We ran PET-OMAD-S (machine-learned potential) on Sn₃Ge₂ [R3m] and found that its E_form is 0.04 eV per atom.